DFT results

H interstitial defect in amorphous InGaZnO4, 168-atom sample no. 7, Fermi level at the conduction band minimum, against ½H2 by DD-PBE0 (remark: a learned potential made the glass; the activation energy is too high, to judge by measurements) => formation plus migration energy for long-range diffusion, from the lowest-energy site, charge state +1 0.57 eV
oxygen vacancy in amorphous In–Ga–Zn–O (In:Ga:Zn = 4:1:1), 174-atom sample no. 5, Fermi level at the conduction band minimum, against ½O2 by DD-PBE0 (remark: a learned potential made the glass; not checked against measurements; the highest saddle's energy is only estimated; a lower path may be missing) => formation plus migration energy for long-range diffusion, from the lowest-energy site, charge state +2 3.94 eV
H interstitial in an amorphous Ga-Zn mixed oxide (Ga:Zn = 1:5 by moles of metal), 150-atom sample no. 2, Fermi level at the conduction band minimum, against ½H2 by DFT-r2SCAN (remark: a learned potential made the glass; the activation energy is too high, to judge by measurements) => formation plus migration energy for long-range diffusion, from the lowest-energy site, charge state +1 0.21 eV
an O vacancy in amorphous In-Zn oxide (In:Zn = 5:1), 174-atom sample no. 6, Fermi level at the conduction band minimum, against ½O2 by DFT-HSE06 (remark: a learned potential made the glass; not checked against measurements) => formation plus migration energy for long-range diffusion, from the lowest-energy site, charge state +2 2.53 eV
interstitial H in amorphous In-Ga-Zn-O with an In:Ga:Zn atomic ratio of 5:1:3, 168-atom sample no. 2, Fermi level at the conduction band minimum, against ½H2 by DFT-r2SCAN (remark: a learned potential made the glass; the activation energy is too high, to judge by measurements) => formation plus migration energy for long-range diffusion, from the lowest-energy site, charge state +1 -0.13 eV
H interstitial in an amorphous Ga-Zn mixed oxide (Ga:Zn = 1:2 by moles of metal), 156-atom sample no. 2, Fermi level at the conduction band minimum, against ½H2 by DFT-HSE06 (remark: a learned potential made the glass; the activation energy is too high, to judge by measurements) => formation plus migration energy for long-range diffusion, from the lowest-energy site, charge state +1 0.54 eV
oxygen vacancy in amorphous mixed In–Zn oxide, metal ratio In:Zn = 1:2, 156-atom sample no. 2, Fermi level at the conduction band minimum, against ½O2 by DFT-HSE06 (remark: a learned potential made the glass; not checked against measurements; corrected for the glass's own relaxation) => formation plus migration energy for long-range diffusion, from the lowest-energy site, charge state +2 2.69 eV
interstitial H in amorphous In-Ga-Zn-O with an In:Ga:Zn atomic ratio of 3:1:1, 168-atom sample no. 8, Fermi level at the conduction band minimum, against ½H2 by HSE06 (relaxed in HSE06) (remark: a learned potential made the glass; the activation energy is too high, to judge by measurements) => formation plus migration energy for long-range diffusion, from the lowest-energy site, charge state +1 0.05 eV
interstitial H in amorphous In-Ga-Zn-O with an In:Ga:Zn atomic ratio of 1:3:2, 168-atom sample no. 2, Fermi level at the conduction band minimum, against ½H2 by DFT-HSE06 (remark: a learned potential made the glass; the activation energy is too high, to judge by measurements) => formation plus migration energy for long-range diffusion, from the lowest-energy site, charge state +1 0.69 eV
oxygen vacancy in amorphous In–Ga–Zn–O (In:Ga:Zn = 5:1:6), 162-atom sample no. 4, Fermi level at the conduction band minimum, against ½O2 by HISS (remark: a learned potential made the glass; not checked against measurements) => formation plus migration energy for long-range diffusion, from the lowest-energy site, charge state +2 4.54 eV
H interstitial in an amorphous In-Zn mixed oxide (In:Zn = 1:3 by moles of metal), 153-atom sample no. 5, Fermi level at the conduction band minimum, against ½H2 by HSE06 (relaxed in HSE06) (remark: a learned potential made the glass; the activation energy is too high, to judge by measurements; the highest saddle's energy is only estimated) => formation plus migration energy for long-range diffusion, from the lowest-energy site, charge state +1 0.17 eV
oxygen vacancy in amorphous mixed Ga–Zn oxide, metal ratio Ga:Zn = 2:1, mean over samples, Fermi level at the conduction band minimum, against ½O2 by DFT-HSE06 (remark: a learned potential made the glass; not checked against measurements) => formation plus migration energy for long-range diffusion, from the lowest-energy site, charge state +2 4.99 eV